DFT results

formula & space group & method & energy of mixing from CaSnO3 and SrSnO3 in the Cmcm structure [meV/atom] \\
\hline
SrCaSn2O6 & Amm2 & PBEsol+D3(BJ) & 5.152 \\